Computed values

The band of the bend of OH bonded to In (mixed with the torsion of OH bonded to Si; Si-O stretch of OH bonded to In and Si; 2 modes per cell) at the reacting site before the step In-O-H* + HfCl4 → In-O-HfCl3* + HCl (earlier: InMe3 binds at O-H and loses Me as CH4, then H2O replaces the grafted group's Me with OH, releasing CH4 (twice)) on hydroxylated α-cristobalite SiO2(101) (single silanols, 4.9 OH/nm²) (cell area 1.6 nm²) was studied in r2SCAN+rVV10 (remark: such values missed their lab check in r2SCAN+rVV10), where its intensity-weighted band center in the harmonic approximation equals 866 cm⁻¹ and its harmonic wavenumber ν̃ of the deuterated analogue (D instead of H) equals 654 cm⁻¹.
Within rev-vdW-DF2, the band of the O-H stretch of OH bonded to two Al (the higher in wavenumber of 2 such; 2 modes per cell) at the reacting site before the step O-H* + HfBr4 → O-HfBr3* + HBr on hydroxylated α-Al2O3(0001) (15.3 bridging OH/nm²) (cell area 1.4 nm²) (remark: such values missed their lab check in r2SCAN+rVV10) is found to have an intensity-weighted band center in the harmonic approximation of 3732 cm⁻¹.